formula	symmetry	case	method	result	measured
rhombohedral In3AlO6	R3	-	HSE12s+SOC	computed smallest direct gap 4.040 eV	-
monoclinic CuGaSeS	Cc	-	DFT (LDA)	mean electron effective mass 0.10 electron masses	-
monoclinic BaCdSn2Se4	C2/m	-	PET-OMat-S (machine-learned potential)	volume 30.2 Å³ per atom	-
Ba2SrMn2O8	R-3m	+1.5% biaxial strain in the (0001) plane	PBEsol+U	largest spin moment on one atom 1.849 μB	-
orthorhombic calcium orthostannate	Pbam	-	RS-DDH	computed smallest direct gap 5.485 eV	band gap = 5.05 eV
cubic RbKNaAs	F-43m	-	DFT (LDA)	volume 27.5 Å³ per atom	-
Ru2NiAl3	P4/mmm	-	r²SCAN+rVV10	volume 12.7 Å³ per atom	-
orthorhombic NaLi2Se3S6	Imm2	-	MS1	density of states within about 0.4 eV of the Fermi level 0.191 states/eV per atom	-